clean W(110) surface, reaction [C2H3O2]* + MoO2Cl2 → Cl* + [C2H3O2]MoO2Cl* at a full inhibitor layer of acetic acid (bound by AcOH → C2H3O2* + ½ H2; 7.4 per nm²), supercell area of 1.48 nm² by rev-vdW-DF2//r2SCAN+rVV10 (remark: not checked against measurements; an unconfirmed saddle; the adsorbed precursor is ionized, so this holds only at about one per cell) => activation energy from the adsorbed state 2.18 eV
Mo (Im-3m), Au on Mo's site at the top of the slip by 1/2[1-11] on (110) by RPBE on r2SCAN geometries (remark: not checked against measurements) => ΔE_seg (site adjacent to the fault plane, nearest position, negative = segregation favored) -0.946 eV
rutile TiO2 with 2 La for Ti and 1 O vacancy in 16 formula units, lowest arrangement found, stress-free, space group P1, the ideal rutile cell's axes a ≤ b by PBEsol on r2SCAN+rVV10 geometries (remark: not checked against measurements; the rutile cell is partly reconstructed; the rutile cell can't hold a distortion that may lower it) => average BEC of Ti along a 5.47 e, avg. Ti Born effective charge (BEC, bb component) 5.52 e, site-averaged BEC of Ti along c 6.36 e, average BEC of La along a 4.05 e, avg. La Born effective charge (BEC, bb component) 4.18 e, site-averaged BEC of La along c 5.11 e
NH2/NH-terminated amorphous Si3N4 (4.3 NH2/nm², 4.3 NH/nm²), reaction [C2F3O2]* + Ru(tmm)(CO)3 → [C2F3O2]Ru(tmm)(CO)2* + CO (Ru(tmm)(CO)3 = tricarbonyl(trimethylenemethane)ruthenium) at a full inhibitor layer of CF3COOH (bound by CF3COOH + NH2* → C2O2F3* + NH3; 3.4 per nm²), less one molecule per cell,, lateral cell area 1.16 nm², under 10 Pa of gas by transition-state theory on optB88-vdW//r2SCAN+rVV10 (remark: not checked against measurements; an unconfirmed saddle; its edge-sharing tetrahedra may be unusually reactive; one patch of a glass that a learned potential made; the slab has a lower form; with estimated vibrations) => log10 k_fwd (k_fwd in s⁻¹, adsorbed reactant) at 250 °C -3.7
vacant O site in amorphous In–Ga–Zn oxide (In:Ga:Zn = 2:1:1), simulation cell of 171 atoms, sample ID 6 by r²SCAN (remark: a learned potential made the glass; not checked against measurements; the RPA puts such levels lower in energy) => depth of the thermodynamic transition level ε(+2/0) below the CBM, using the most stable site for each charge -0.51 eV
sulfur–barium neutral-atom pair in isolation, energy: CM frame, scattering: classical, potential: repulsive part, state: lowest found by scalar-relativistic MP2 (remark: not checked against measurements) => cross section for momentum transfer at an energy of 100 eV 4.81 Å², cross section for momentum transfer at an energy of 300 eV 2.84 Å², cross section for momentum transfer at an energy of 1000 eV 1.38 Å²
C interstitial at the asymmetric 64° (8 -9 1 12)/(3 2 -5 -18) grain boundary in hcp Ru, position 3 in the MLIP stability order of 106 sites (most stable = 1), coverage of 0.8 solute atoms per nm² by GGA-PBEsol (remark: not checked against measurements) => segregation energy E_seg, referenced to the lowest-energy site in bulk Ru (negative means segregation is favorable) -1.62 eV
FE Hf0.5Zr0.5O2(111) (Pca2_1) between (111)-oriented nickel plates with no voltage across them, tFE = 6 cation layers, ordered alloy, Ni (FCC) strained to match the FE, single domain, abrupt metal/FE interfaces, P = 0 for cubic fluorite by PBEsol with a finer k-mesh on r2SCAN+rVV10 geometries (remark: the same calculation in r2SCAN+rVV10 missed its lab check; includes any change in the interface's bonding) => switching-induced shift of the electron injection barrier (P away from minus toward the electrode) -0.05 eV